At the AM05 level, MgAl2B6 (P6/mmm) shows a density of states within about 0.2 eV of the Fermi energy of 0.093 states/eV per atom.
At the AM05+SOC level, TiAl3-type VPt₃ shows a density of states within about 0.2 eV of the Fermi energy of 0.970 states/eV per atom, a largest on-site spin moment of 0.492 Bohr magnetons and a maximum absolute local orbital moment of 0.048 Bohr magnetons. In the lab, VPt3 (phase not stated) shows an ordered moment of 1 μB (for V, 1.7 K, atomically ordered).
At the GGA-PBEsol level, LuCu4 (I4/m) (on the lattice of LuAg4) shows a density of states within about 0.2 eV of the Fermi energy of 0.345 states/eV per atom, a C11 of 23.38 GPa, a C12 of 12.67 GPa, a C13 of 21.80 GPa, a C33 of 5.68 GPa and a C44 of 23.23 GPa.
According to HSE, Hf₂Zr₆ON (No. 225) has a density of states within about 0.2 eV of the Fermi energy of 0.624 states/eV per atom.
At the HSE level, InBi (No. 225) shows a density of states within about 0.2 eV of the Fermi energy of 0.577 states/eV per atom and an average vF of 11.89 10⁵ m/s.
At the vdW-DF-C09 level, SnNi₃Au₃In₃ (No. 156) shows a density of states within about 0.2 eV of the Fermi energy of 0.491 states/eV per atom.
At the HSE level, CrZn (P4/nmm) (on the lattice of CrAl) shows a density of states within about 0.2 eV of the Fermi energy of 0.421 states/eV per atom and an average vF of 4.207 10⁵ m/s.
According to GGA-PBEsol, WPt3 (R-3m) has a density of states within about 0.2 eV of the Fermi energy of 0.782 states/eV per atom, a shear modulus (VRH average) of 83.08 GPa, an aggregate Young's modulus Y (VRH) of 227.7 GPa, a C11 of 422.0 GPa, a C12 of 288.1 GPa and a C13 of 176.1 GPa.
According to OFR2, Ti2ZnN (R-3m) has a density of states within about 0.2 eV of the Fermi energy of 0.646 states/eV per atom and an average vF of 2.955 10⁵ m/s.
According to GGA-PBEsol, Ca₄S₃ (No. 166) has a density of states within about 0.2 eV of the Fermi energy of 0.258 states/eV per atom, a shear modulus (VRH average) of 26.96 GPa, an aggregate Young's modulus Y (VRH) of 67.74 GPa, a C11 of 87.55 GPa, a C12 of 27.52 GPa and a C13 of 24.79 GPa.
At the mBEEF level, HfWTi3C5 (R3m) shows a density of states within about 0.2 eV of the Fermi energy of 0.214 states/eV per atom.
According to WC, MoCo₄Al₅ (No. 123) (+2.4% (001) biaxial strain, out-of-plane dimension fixed) has a density of states within about 0.2 eV of the Fermi energy of 0.715 states/eV per atom.
At the LDA level, Au₂CuSn₄ (No. 12) shows a density of states within about 0.2 eV of the Fermi energy of 0.345 states/eV per atom.
According to GGA-PBEsol, Rh₅CuGa₄ (No. 123) (using the Co₅CuGa₄ cell parameters) has a density of states within about 0.2 eV of the Fermi energy of 0.288 states/eV per atom.
According to sX-LDA, Zr2Ta3NbN2 (P4mm) has a density of states within about 0.2 eV of the Fermi energy of 0.501 states/eV per atom.
At the rev-vdW-DF2 level, WSn₂S₆ (No. 12) (using the WV₂S₆ cell parameters) shows a density of states within about 0.2 eV of the Fermi energy of 0.515 states/eV per atom.